formula & space group & system & method & remark & result \\
\hline
FeGeSi & Fmmm & -1.5% biaxial strain in the (001) plane & GGA-PBEsol & - & density of states within about 0.4 eV of the Fermi energy 0.448 states/eV per atom; largest local magnetic moment (spin contribution) 1.083 μB; E(ε) − E(0) 7.389 meV atom⁻¹; direction-averaged in-plane stress σip (positive for tension) -6.180 GPa \\
ordered Cd0.5Zn0.5Te & No. 26 & - & Stillinger-Weber (force field) & - & minimum optical phonon frequency ω_min at the Γ point (imaginary modes negative) 51.74 cm⁻¹ \\
Cu2ZnSnS3Se & No. 1 & ordering with P1 symmetry, 42% of pairs unlike & SevenNet-l3i5+D3(BJ) (machine-learned potential) & - & formation enthalpy -0.48 eV per atom \\
ordered Ba0.5Ca0.5SnO3 & No. 123 & - & SevenNet-0 (machine-learned potential) & - & atomic volume 14.0 A^3/atom \\
TaReAl10 & No. 149 & - & SCAN & doubtful: it includes the strain energy of another functional's geometry & formation enthalpy -0.25 eV per atom \\
WAlN2 & No. 156 & - & AM05 & - & atomic volume 11.0 A^3/atom \\
ZrSnS4 & - & 2D sheet & WC & - & EA 6.34 eV \\
CsKMnH6 & No. 216 & - & PET-OMat-S+D3(BJ) (machine-learned potential) & - & minimum optical phonon frequency ω_min at the Γ point (imaginary modes negative) 76.09 cm⁻¹ \\
SbVAs2Cl2 & No. 187 & - & GGA-PBE & doubtful & density of states within about 0.2 eV of the Fermi energy 0.312 states/eV per atom; spin polarization around the Fermi energy 23.22 % \\
BaAl4 & No. 139 & at 6 GPa & GGA-PBEsol & - & atomic volume 21.0 A^3/atom \\
MgAuSn & No. 216 & same cell size and shape as MgCuSn & PET-OMAD-S (machine-learned potential) & - & bulk modulus B 132 GPa \\
TiSiO4 & Cmmm & +3% biaxial strain in the (001) plane & GW (G₀W₀@PBE) & - & calculated bandgap 2.89 eV \\